Computed values

crystal, symmetry, system, method, result
LaIr2SnP (101) surface, No. 129, "La-terminated, with IrP beneath", DFT-r2SCAN, surface energy 1.42 J/m2
Ba4HfRu3O12, R-3m, "(10-11) surface, ending in Hf over Ba, from the bulk band edges", DFT-r2SCAN, electron affinity 3.29 eV
Y2ScN3, No. 164, "C atom occupying a N lattice site, Wyckoff position 2d (1/3, 2/3, 0.85)", r2SCAN with HSE06 band edges, zero phonon line (hole capture at charge -1) 0.62 eV; relaxation energy (hole capture at charge -1) 0.34 eV; mean phonon energy (hole capture at charge -1) 49 meV; lower bound on the Huang Rhys factor (hole capture at charge -1) 6.9; classical barrier to nonradiative capture (hole capture at charge -1) 0.06 eV
Y3SiTe2, Immm, "(011) surface, ending in Y over Si", r2SCAN+rVV10, work function 2.82 eV